Computed values

Se4SCl2 (space group No. 1) / r2SCAN+rVV10 / volume: 27.2 Å³/atom
CuTaS2 (space group No. 186) / HSE06 hybrid DFT / calculated band gap: 0.26 eV
FeVF4 (space group No. 14) / r2SCAN+U / largest altermagnetic splitting: 0.04 eV / mean altermagnetic splitting: 0.008 eV / lead of the best altermagnetic order over the best other: 4.7 meV per magnetic atom
Fe11O16 (space group No. 6) / r2SCAN+U / volume: 11.1 Å³/atom
YScPt2 (space group No. 57) / r2SCAN meta-GGA / energy of formation: -1.31 eV/atom
Ca2RuO3Br (space group No. 63) / r2SCANh / band gap by r2SCANh: 1.75 eV / excess of the least direct gap over the band gap by r2SCANh: 0.00 eV
Ni10Cu3Al7 (space group No. 166) / DFT (PBE) / net moment: 0.00 μB/atom
CeYAs (space group No. 139) / r2SCAN meta-GGA / density: 6.97 g/cm³ / energy above competing phases: 20 meV/atom / cohesive energy: 4.85 eV/atom / states at Fermi level: 0.97 per eV per atom
(C4H8O2)(I2) (space group No. 12) / r2SCAN+D4 / density: 2.80 g/cm³ / energy above competing phases: 195 meV/atom
MnSbClF4 (space group No. 2) / r2SCAN+rVV10 / energy of formation: -2.38 eV/atom
BaMgSnS4 (space group No. 82) / r2SCAN+rVV10 / energy of formation: -1.41 eV/atom
Lu7Ru2Te2 (space group No. 44) / r2SCAN meta-GGA / shear modulus: 35 GPa / Young's modulus: 92 GPa
TlInSnS4 (space group No. 10) / HSE06 hybrid DFT / calculated band gap: 1.82 eV; vs measured: TlInSnS4 (hexagonal): band gap 1.8 eV
RhZnPb (space group Pnma) / r2SCAN meta-GGA / volume: 17.9 Å³/atom
KNa(NO3)2 (space group No. 7) / r2SCANh / net moment: 0.00 μB/atom
Li3Ag2FeCl8 (space group C2/m) / the learned potential PET-OMATPES, at its own relaxed structure and not DFT's / volume in a learned potential, at its own relaxed structure: 20.56 Å³ per atom / formation energy in a learned potential, at its own relaxed structures: -1.336 eV per atom / energy above rivals in a learned potential, at its own relaxed structures: 46 meV per atom
Fe2Se3 (diiron triselenide) (space group No. 12) / r2SCAN meta-GGA / largest atomic moment: 3.11 μB / magnetisation: 0.00 T / lead of parallel spins over the best other order: -369.3 meV per magnetic atom
Ba2UTiO6 (space group No. 139) / r2SCAN+U / density: 7.26 g/cm³ / energy above competing phases: 1 meV/atom
YHS (space group P63/mmc) / HSEsol / net moment: 0.00 μB/atom
MgZrCu2 (space group No. 225) / r2SCAN meta-GGA / net moment: 0.00 μB/atom
ZrTi2W2 (space group No. 139) / DFT (PBE) / energy of formation: 0.01 eV/atom
B2O2S (space group I41) / DFT (PBE) / volume: 36.0 Å³/atom
GdZnGe (space group No. 194) / r2SCAN meta-GGA / density: 7.94 g/cm³ / cohesive energy: 3.87 eV/atom / states at Fermi level: 0.19 per eV per atom
EuBiO4 (space group No. 13), element: Bi / r2SCAN+rVV10 / field gradient Vzz at Bi: -19.53 10²¹ V/m² / asymmetry η of the gradient at Bi: 0.25 / quadrupole coupling of ²⁰⁹Bi: 199.3 MHz / frequency of ²⁰⁹Bi's highest NQR line: 33.1 MHz
BiInTe3 (space group R3m) / r2SCAN+rVV10 / calculated band gap: 0.31 eV
NbSn4 (space group No. 123) / r2SCAN meta-GGA / density: 7.31 g/cm³ / energy above competing phases: 68 meV/atom / cohesive energy: 3.90 eV/atom / states at Fermi level: 0.40 per eV per atom
TiNbN2 (space group No. 160) / derived from r2SCAN and from the RPA on formation and cohesion (on PBE's orbitals) / correction by the RPA to the formation energy: 0.15 eV per atom
Tl2Pb2Te3 (space group No. 82), pair: Pb Tl / a learned potential, in random cells that it relaxed and DFT didn't / ordering energy by a learned potential, in cells that it relaxed and DFT didn't: 8 meV per atom
NaLaMgSb2 (space group P21/m), start: HSE06 / GW (G0W0 from HSE06) / calculated band gap: 1.35 eV
Li2FeSiO4 (lithium iron orthosilicate) (space group No. 129) / r2SCAN+U / net moment: 0.00 μB/atom
SrCuP (space group P63/mmc) / DFT (PBE) / density: 4.80 g/cm³ / energy above competing phases: -125 meV/atom / cohesive energy: 3.71 eV/atom / states at Fermi level: 0.09 per eV per atom
Na2NiAlO4 (space group No. 10) / r2SCAN+U (remark: the magnetic order is undecided) / net moment: 0.12 μB/atom